At the DFT (LDA) level, MnAgIn₂Se₄ (I4̄2m) shows a density of states within about 0.4 eV of the Fermi energy of 0.344 states/eV per atom, a spin polarisation in the vicinity of the Fermi level of -42.25 % and a largest atomic spin magnetic moment of 4.177 μB. At the hybrid DFT (HSE06) level, a neutral Y vacancy (site 1 of 2) in Y₂Cu₂GeSn (P3m1) (24-atom simulation cell) shows a density of states within about 0.4 eV of the Fermi energy of 0.292 states/eV per atom. According to r2SCAN+SOC, substitutional Cd on the Al site in Sc₃CoAl₃Sn₂ (P31m) (sublattice concentration 1/9) has a density of states within about 0.4 eV of the Fermi energy of 0.363 states/eV per atom. According to DFT (PBEsol), Zr substituting for Hf in Hf4Ir3Cu (I4/mmm) (12.5% Zr) has a density of states within about 0.4 eV of the Fermi energy of 0.610 states/eV per atom. At the vdW-DF-cx level, a neutral Al-on-Ni antisite in TiRuNiAl (F4̄3m) (32-atom simulation cell) shows a density of states within about 0.4 eV of the Fermi energy of 0.672 states/eV per atom. At the mBEEF level, a neutral In vacancy (site 1 of 2) in Ag15In4Bi (P4/mmm) (40-atom cell) shows a density of states within about 0.4 eV of the Fermi energy of 0.295 states/eV per atom. At the HSEsol level, substitutional Ga on the Mo site in TaMoSi₂C₄ (P3m1) (sublattice concentration 1/4) (remark: doubtful: the cell isn't fully relaxed) shows a density of states within about 0.4 eV of the Fermi energy of 0.255 states/eV per atom. According to HSEsol, substitutional Mg on the Zn site in FeZn₂Al₆ (P31m) (sublattice concentration 1/12) has a density of states within about 0.4 eV of the Fermi energy of 0.305 states/eV per atom. At the DFT (r2SCAN) level, Cs₂Cd₂AsBi (P4mm) shows a density of states within about 0.4 eV of the Fermi energy of 0.097 states/eV per atom. At the DFT (PBEsol) level, substitutional Bi on the Sc site in CrB-type ScSi (Cmcm) (12.5% Bi substitution) shows a density of states within about 0.4 eV of the Fermi energy of 0.510 states/eV per atom. According to HSEsol, a neutral Pd vacancy (next to 6 Ag, 2 Mg and 4 Pd) in MgPd₆Ag₅ (C2/m) (36-atom simulation cell) has a density of states within about 0.4 eV of the Fermi energy of 0.267 states/eV per atom. According to DFT (PBEsol), substitutional Mg on the Zn site in YSc₂Zn (P4/mmm) (sublattice concentration 1/8) has a density of states within about 0.4 eV of the Fermi energy of 1.281 states/eV per atom. According to hybrid DFT (HSE06), a neutral N vacancy (next to 3 Hf, 1 Sc and 2 Zr) in ScHf₂ZrN₄ (P2/m) (32-atom simulation cell) has a density of states within about 0.4 eV of the Fermi energy of 0.229 states/eV per atom. At the r2SCAN+SOC level, Nb₁₄WRh (Cmmm) shows a density of states within about 0.4 eV of the Fermi energy of 1.040 states/eV per atom. According to hybrid DFT (HSE06), Ta substituting for Ti in ScHfTi2Sb2 (I4mm) (1 in 10) has a density of states within about 0.4 eV of the Fermi energy of 0.563 states/eV per atom. According to r2SCAN+SOC, substitutional Cd on the Al site (next to 7 Al and 5 W) in W₂MoAl₈ (C2/m) (sublattice concentration 1/24) has a density of states within about 0.4 eV of the Fermi energy of 0.230 states/eV per atom. According to hybrid DFT (HSE06), a neutral H interstitial in HfZrTi2N4 (R-3m) (32-atom cell) has a density of states within about 0.4 eV of the Fermi energy of 0.311 states/eV per atom. According to hybrid DFT (HSE06), Nb₅Si₃ (Fmmm) has a density of states within about 0.4 eV of the Fermi energy of 0.315 states/eV per atom. At the HISS level, a neutral Rh-on-Ni antisite in Rh₃Ni (I4/mmm) (32-atom simulation cell) shows a density of states within about 0.4 eV of the Fermi energy of 0.528 states/eV per atom, a spin polarisation in the vicinity of the Fermi level of -5.54 %, a net μ_spin per cell of 17.13 μB and a largest atomic spin magnetic moment of 1.499 μB. At the DFT (PBEsol) level, substitutional Au on the Li site in Li₃BaNb₄O₁₂ (Im3̄) (sublattice concentration 1/6) shows a density of states within about 0.4 eV of the Fermi energy of 0.144 states/eV per atom. At the rev-vdW-DF2 level, Sn₂Se₃Te (Cc) shows a density of states within about 0.4 eV of the Fermi energy of 0.438 states/eV per atom. At the DFT (r2SCAN) level, Ti₃TaC₃ (Cmcm) shows a density of states within about 0.4 eV of the Fermi energy of 0.344 states/eV per atom. At the hybrid DFT (HSE06) level, neutral interstitial Ga in Y₃TiGa₁₂ (P4/mmm) (32-atom simulation cell) shows a density of states within about 0.4 eV of the Fermi energy of 0.336 states/eV per atom. At the DFT (PBEsol) level, a neutral interstitial O atom in Pd₃Se₈ (R3̄) (44-atom simulation cell) shows a density of states within about 0.4 eV of the Fermi energy of 0.486 states/eV per atom. At the DFT (r2SCAN) level, substitutional Sn on the Zn site (next to 4 Mg and 8 Pt) in MgPt₄Zn₃ (I4/mmm) (sublattice concentration 1/15) (remark: doubtful) shows a density of states within about 0.4 eV of the Fermi energy of 0.226 states/eV per atom. According to r2SCAN-L, substitutional Hf on the Ta site in TaNbW₆ (P4/mmm) (sublattice concentration 1/4) has a density of states within about 0.4 eV of the Fermi energy of 0.440 states/eV per atom. According to DFT (PBEsol), Sn substituting for Ta (next to 5 Si, 2 Ta and 8 V) in Ta3NbV6Si6 (Amm2) (1 in 6) has a density of states within about 0.4 eV of the Fermi energy of 0.768 states/eV per atom. At the SOGGA level, Sc₄PSeS₂ (Imma) shows a density of states within about 0.4 eV of the Fermi energy of 0.467 states/eV per atom. According to DFT (r2SCAN), substitutional Sb on the Sn site (site 4 of 5) in Sn₇Ge₂Si₇ (P2) (sublattice concentration 1/14) has a density of states within about 0.4 eV of the Fermi energy of 0.186 states/eV per atom. According to DFT (r2SCAN), V substituting for Mo in TiMo2AlC2 (P63/mmc) (6.25% V) (remark: doubtful: the average over energy may be far from the value at the Fermi level itself, and can even change the other way) has a density of states within about 0.4 eV of the Fermi energy of 0.431 states/eV per atom. At the optB88-vdW level, Cu₂GaAl₃ (P4̄m2) (remark: doubtful) shows a density of states within about 0.4 eV of the Fermi energy of 0.316 states/eV per atom. According to BEEF-vdW, Ta₄MnNb₅Ni₂ (C2/m) has a density of states within about 0.4 eV of the Fermi energy of 1.087 states/eV per atom.